Simulation summary

PBEsol on r2SCAN+rVV10 geometries predicts that the Mo(110)/wz-Al₀.₆₇Sc₀.₃₃N(0001)/Mo(110) heterostructure under short-circuit conditions (8 cation planes thick, ordered alloy with zigzag chains of the rarer cation, bcc Mo strained to fit the film, abrupt single-domain model, with 1/3 H added for each outermost cation at its top interface, polarized away from the top interface) (remark: the same calculation in HSE06 missed its lab check) has an electron injection barrier at the electrode from which the polarization points away of 0.85 eV, an electron barrier height for polarization directed toward the interface of 1.15 eV, a hole injection barrier at the electrode from which the polarization points away of 1.97 eV and a hole Schottky barrier height with polarization pointing toward the interface of 1.67 eV. PBEsol on r2SCAN+rVV10 geometries gives an MFM capacitor at V = 0 (film: Pca21 Hf₀.₅Zr₀.₅O₂ (001), both electrodes: TiN (111) with N termination) (8 cation planes thick, ordered alloy, rock-salt TiN strained to fit the film, abrupt single-domain model, polarization counted from cubic fluorite, with 1 O added for each outermost cation at its top interface, polarized away from the top interface) (remark: the same calculation in HSE06 missed its lab check; an electrode reconstructed; sensitive to spin) an electron injection barrier at the electrode from which the polarization points away of 3.37 eV, an electron barrier height for polarization directed toward the interface of 3.93 eV, a hole injection barrier at the electrode from which the polarization points away of 0.69 eV and a hole Schottky barrier height with polarization pointing toward the interface of 0.13 eV. r2SCAN+rVV10 gives a polar orthorhombic Hf₀.₅Zr₀.₅O₂(001) thin film (space group Pca2_1) with iridium (001) top and bottom electrodes shorted together (8 cation layers thick, ordered alloy, fcc Ir strained to match the film, abrupt interfaces, single domain, polarization relative to cubic fluorite) (remark: the same calculation in HSE06 missed its lab check; the electrode is strained by up to 7.4%; an electrode reconstructed) an electron injection barrier at the electrode from which the polarization points away of 2.16 eV, an electron barrier height for polarization directed toward the interface of 2.99 eV, a hole injection barrier at the electrode from which the polarization points away of 2.45 eV and a hole Schottky barrier height with polarization pointing toward the interface of 1.62 eV. PBEsol with a finer k-mesh on r2SCAN+rVV10 geometries predicts that a shorted capacitor of wurtzite Al0.86B0.14N (0001) between Ti(0001) electrodes (8 cation planes thick, ordered alloy with zigzag chains of the rarer cation, hcp Ti strained to fit the film, single domain) (remark: the same calculation in HSE06 missed its lab check; an electrode reconstructed; an interface reacted) has an electron injection barrier at the electrode from which the polarization points away of 1.27 eV, an electron barrier height for polarization directed toward the interface of 1.29 eV, a hole injection barrier at the electrode from which the polarization points away of 2.78 eV and a hole Schottky barrier height with polarization pointing toward the interface of 2.76 eV. PBEsol on r2SCAN+rVV10 geometries gives an MFM capacitor at 0 V (ferroelectric: tetragonal P4mm PbZr₀.₅Ti₀.₅O₃ (001), both electrodes: Cr (001)) (17 cation planes thick, ending in PbO, ordered alloy, bcc Cr strained to fit the film, abrupt single-domain model) (remark: the same calculation in HSE06 missed its lab check; sensitive to spin; a band edge is near the Fermi level in r2SCAN+rVV10, so carriers may spill into the film; electrons in the film probably pin an interface's barrier) an electron injection barrier at the electrode from which the polarization points away of 0.14 eV, an electron barrier height for polarization directed toward the interface of 0.23 eV, a hole injection barrier at the electrode from which the polarization points away of 2.25 eV and a hole Schottky barrier height with polarization pointing toward the interface of 2.16 eV. RPBE on r2SCAN+rVV10 geometries predicts that a short-circuited metal-ferroelectric-metal capacitor with (001)-oriented Pca21 Hf₀.₅Zr₀.₅O₂ and RuAl(110) electrodes (8-cation-plane ordered film, CsCl-type RuAl strained to the film lattice, abrupt single-domain model, cubic fluorite as the zero of polarization, 1/2 H added for every outermost cation at the top interface, P directed away from it) (remark: the same calculation in HSE06 missed its lab check) has an electron injection barrier at the electrode from which the polarization points away of 1.31 eV, an electron barrier height for polarization directed toward the interface of 1.53 eV, a hole injection barrier at the electrode from which the polarization points away of 2.85 eV and a hole Schottky barrier height with polarization pointing toward the interface of 2.63 eV. RPBE on r2SCAN+rVV10 geometries gives a wurtzite Al₀.₈₆B₀.₁₄N(0001) film sandwiched between V-terminated VN(111) electrodes under short-circuit conditions (single-domain film 8 cation planes thick, less abundant cation ordered in zigzag chains, VN in the rock-salt structure strained to match the film) (remark: the same calculation in HSE06 missed its lab check; an interface reacted; sensitive to spin) an electron injection barrier at the electrode from which the polarization points away of 1.88 eV, an electron barrier height for polarization directed toward the interface of 2.11 eV, a hole injection barrier at the electrode from which the polarization points away of 2.66 eV and a hole Schottky barrier height with polarization pointing toward the interface of 2.42 eV. PBEsol on r2SCAN+rVV10 geometries predicts that a shorted FeCAP made of (001)-oriented Pca21 Hf₀.₅Zr₀.₅O₂ and Pd(111) electrodes (8 cation layers thick, ordered alloy, fcc Pd strained to match the film, abrupt interfaces, single domain, polarization relative to cubic fluorite) (remark: the same calculation in HSE06 missed its lab check; the electrode is strained by up to 5.4%) has an electron injection barrier at the electrode from which the polarization points away of 2.06 eV, an electron barrier height for polarization directed toward the interface of 2.69 eV, a hole injection barrier at the electrode from which the polarization points away of 1.98 eV and a hole Schottky barrier height with polarization pointing toward the interface of 1.35 eV. RPBE on r2SCAN+rVV10 geometries predicts that a shorted capacitor of tetragonal (P42/nmc) Hf0.5Zr0.5O2 (100) between Ta-ended TaN(111) electrodes (8 cation planes thick, ordered alloy, clamped to the polar phase's lattice, pseudocubic indices, fourfold axis in the plane along the polar phase's long axis, rock-salt TaN strained to fit the film, abrupt single-domain model) (remark: the same calculation in HSE06 missed its lab check; some inner layers became distorted; an electrode reconstructed; rough, as the potential in the film isn't linear) has a (φn,top + φn,bottom)/2 of 0.40 eV and a mean Schottky barrier for holes at the two interfaces of 3.82 eV. PBEsol on r2SCAN+rVV10 geometries gives a short-circuited metal-ferroelectric-metal capacitor with (001)-oriented Pca21 Hf₀.₅Zr₀.₅O₂ and TiC(110) electrodes (8 cation planes thick, ordered alloy, rock-salt TiC strained to fit the film, single domain, polarization counted from cubic fluorite) (remark: the same calculation in HSE06 missed its lab check; an electrode reconstructed; an interface reacted) an electron injection barrier at the electrode from which the polarization points away of 1.60 eV, an electron barrier height for polarization directed toward the interface of 1.09 eV, a hole injection barrier at the electrode from which the polarization points away of 2.44 eV and a hole Schottky barrier height with polarization pointing toward the interface of 2.95 eV. PBEsol with a finer k-mesh on r2SCAN+rVV10 geometries predicts that an MFM capacitor at 0 V (ferroelectric: tetragonal P4mm PbZr₀.₅Ti₀.₅O₃ (001), both electrodes: Al (001)) (16 cation planes thick, ending in (Zr,Ti)O2 below and PbO above, ordered alloy, fcc Al strained to fit the film, abrupt single-domain model, polarized toward the top interface) (remark: the same calculation in HSE06 missed its lab check; an electrode reconstructed; carriers spilled into the film in r2SCAN+rVV10, so barriers and fields reflect a pinned band edge, not the interface) has an electron injection barrier at the electrode from which the polarization points away of -0.13 eV, an electron barrier height for polarization directed toward the interface of 0.68 eV, a hole injection barrier at the electrode from which the polarization points away of 2.52 eV and a hole Schottky barrier height with polarization pointing toward the interface of 1.70 eV. r2SCAN+rVV10 predicts that a shorted FeCAP made of (001)-oriented Pca21 Hf₀.₅Zr₀.₅O₂ and W(110) electrodes (film 8 cation planes thick, ordered alloying, bcc W at the film's in-plane lattice constant, sharp monodomain, cubic fluorite reference for P, Nb monolayer substituting the top electrode's film-side first plane, polarization pointing from the top interface toward the bottom) (remark: the same calculation in HSE06 missed its lab check) has an electron injection barrier at the electrode from which the polarization points away of 1.16 eV, an electron barrier height for polarization directed toward the interface of 2.03 eV, a hole injection barrier at the electrode from which the polarization points away of 3.47 eV and a hole Schottky barrier height with polarization pointing toward the interface of 2.60 eV. TASK on r2SCAN+rVV10 geometries gives a shorted capacitor of polar (Pca21) Hf0.5Zr0.5O2 (001) between Si-ended CoSi2(001) electrodes (8 cation planes thick, ordered alloy, fluorite-type CoSi2 strained to fit the film, abrupt single-domain model, polarization counted from cubic fluorite, with 1/2 O removed for each outermost cation at its top interface, polarized away from the top interface) (remark: the same calculation in HSE06 missed its lab check; the electrode is strained by up to 5.1%) an electron injection barrier at the electrode from which the polarization points away of 2.14 eV, an electron barrier height for polarization directed toward the interface of 1.97 eV, a hole injection barrier at the electrode from which the polarization points away of 3.19 eV and a hole Schottky barrier height with polarization pointing toward the interface of 3.36 eV. r2SCAN+rVV10 predicts that a polar orthorhombic Hf₀.₅Zr₀.₅O₂(111) thin film (space group Pca2_1) with rhodium (111) top and bottom electrodes shorted together (6 cation planes thick, ordered alloy, fcc Rh strained to fit the film, abrupt single-domain model, polarization counted from cubic fluorite, with 1/2 O removed and 1/2 N added for each outermost cation at its top interface, polarized away from the top interface) (remark: the same calculation in HSE06 missed its lab check) has an electron injection barrier at the electrode from which the polarization points away of 1.86 eV, an electron barrier height for polarization directed toward the interface of 2.18 eV, a hole injection barrier at the electrode from which the polarization points away of 2.73 eV and a hole Schottky barrier height with polarization pointing toward the interface of 2.41 eV. PBEsol with a finer k-mesh on r2SCAN+rVV10 geometries gives a shorted FeCAP made of (111)-oriented Pca21 Hf₀.₅Zr₀.₅O₂ and Ru(0001) electrodes (thickness 6 cation planes, ordered alloy, hcp Ru electrodes strained onto the film, abrupt single-domain, P with respect to cubic fluorite, top interface with its first electrode layer replaced by Ta, P directed away from the top) (remark: the same calculation in HSE06 missed its lab check; an electrode reconstructed) an electron injection barrier at the electrode from which the polarization points away of 1.04 eV, an electron barrier height for polarization directed toward the interface of 1.74 eV, a hole injection barrier at the electrode from which the polarization points away of 2.97 eV and a hole Schottky barrier height with polarization pointing toward the interface of 2.27 eV. r2SCAN+rVV10 predicts that the short-circuited WN/wz-Al₀.₈₆Sc₀.₁₄N/WN heterostructure (W-terminated electrodes, all layers (0001)-oriented) (thickness 8 cation layers, zigzag-chain ordering of the minority cation, WN in the NiAs structure strained to the film's in-plane lattice, single domain, abrupt interfaces) (remark: the same calculation in HSE06 missed its lab check) has an electron injection barrier at the electrode from which the polarization points away of 1.36 eV, an electron barrier height for polarization directed toward the interface of 2.12 eV, a hole injection barrier at the electrode from which the polarization points away of 2.57 eV and a hole Schottky barrier height with polarization pointing toward the interface of 1.81 eV. TASK on r2SCAN+rVV10 geometries predicts that a shorted capacitor of wurtzite Al0.67Sc0.33N (0001) between Ti-ended TiN(111) electrodes (8 cation planes thick, ordered alloy with zigzag chains of the rarer cation, rock-salt TiN strained to fit the film, abrupt single-domain model, with 1/3 N removed and 1/3 O added for each outermost cation at its top interface, polarized away from the top interface) (remark: the same calculation in HSE06 missed its lab check; the electrode is strained by up to 5.6%) has an electron injection barrier at the electrode from which the polarization points away of 0.65 eV, an electron barrier height for polarization directed toward the interface of 2.14 eV, a hole injection barrier at the electrode from which the polarization points away of 3.43 eV and a hole Schottky barrier height with polarization pointing toward the interface of 1.93 eV. HSE06 band edges on the r2SCAN+rVV10 line-up gives a shorted FeCAP made of (111)-oriented Pca21 HfO₂ and Ru(0001) electrodes (6 cation planes thick, hcp Ru strained to fit the film, abrupt single-domain model, polarization counted from cubic fluorite, with 1 O removed for each outermost cation at its top interface, polarized away from the top interface) (remark: this method missed its lab check) an electron injection barrier at the electrode from which the polarization points away of 2.29 eV, an electron barrier height for polarization directed toward the interface of 2.73 eV, a hole injection barrier at the electrode from which the polarization points away of 3.84 eV and a hole Schottky barrier height with polarization pointing toward the interface of 3.40 eV. PBEsol in Quantum ESPRESSO on r2SCAN+rVV10 geometries gives a shorted TiC/BaTiO₃/TiC ferroelectric capacitor (tetragonal P4mm film, all layers (001)-oriented) (17 cation planes, TiO₂ terminating layer, rock-salt TiC clamped to the film's in-plane lattice parameter, abrupt single-domain supercell) (remark: the same calculation in HSE06 missed its lab check; the electrode is strained by up to 8.2%; carriers spilled into the film in r2SCAN+rVV10, so barriers and fields reflect a pinned band edge, not the interface) an electron injection barrier at the electrode from which the polarization points away of 0.57 eV, an electron barrier height for polarization directed toward the interface of -0.19 eV, a hole injection barrier at the electrode from which the polarization points away of 1.24 eV and a hole Schottky barrier height with polarization pointing toward the interface of 2.00 eV. r2SCAN+rVV10 gives the Pt(111)/wz-AlN(0001)/Pt(111) heterostructure under short-circuit conditions (8 cation planes thick, fcc Pt strained to fit the film, abrupt single-domain model, with 1/3 N removed for each outermost cation at its top interface, polarized away from the top interface) (remark: the same calculation in HSE06 missed its lab check; an electrode reconstructed) an electron injection barrier at the electrode from which the polarization points away of 2.90 eV, an electron barrier height for polarization directed toward the interface of 3.41 eV, a hole injection barrier at the electrode from which the polarization points away of 2.04 eV and a hole Schottky barrier height with polarization pointing toward the interface of 1.53 eV. RPBE on r2SCAN+rVV10 geometries predicts that a short-circuited Ru(0001)/wurtzite Al₀.₆₇Sc₀.₃₃N(0001)/Ru(0001) capacitor (8 cation planes thick, ordered alloy with zigzag chains of the rarer cation, hcp Ru strained to fit the film, abrupt single-domain model, with 2/3 N added for each outermost cation at its top interface, polarized away from the top interface) (remark: the same calculation in HSE06 missed its lab check) has an electron injection barrier at the electrode from which the polarization points away of 2.16 eV, an electron barrier height for polarization directed toward the interface of 1.42 eV, a hole injection barrier at the electrode from which the polarization points away of 0.63 eV and a hole Schottky barrier height with polarization pointing toward the interface of 1.36 eV. spin-polarized r2SCAN+rVV10 on geometries relaxed without spin predicts that a shorted capacitor of polar (Pca21) Hf0.5Zr0.5O2 (001) between O-ended IrO2(100) electrodes (8 cation planes thick, ordered alloy, rutile IrO2 strained to fit the film, abrupt single-domain model, polarization counted from cubic fluorite, with 1 O removed for each outermost cation at its top interface, polarized away from the top interface) (remark: the same calculation in HSE06 missed its lab check; an electrode reconstructed) has an electron injection barrier at the electrode from which the polarization points away of 2.37 eV, an electron barrier height for polarization directed toward the interface of 1.49 eV, a hole injection barrier at the electrode from which the polarization points away of 2.21 eV and a hole Schottky barrier height with polarization pointing toward the interface of 3.09 eV. r2SCAN+rVV10 predicts that a w-Al₀.₈₆Sc₀.₁₄N(0001) parallel-plate capacitor (WSi₂(110) plates, shorted, V = 0) (8 cation planes thick, ordered alloy with zigzag chains of the rarer cation, tetragonal WSi2 strained to fit the film, abrupt single-domain model) (remark: the same calculation in HSE06 missed its lab check; the electrode is strained by up to 7.7%; an electrode reconstructed) has an electron injection barrier at the electrode from which the polarization points away of 1.64 eV, an electron barrier height for polarization directed toward the interface of 2.07 eV, a hole injection barrier at the electrode from which the polarization points away of 2.38 eV and a hole Schottky barrier height with polarization pointing toward the interface of 1.95 eV.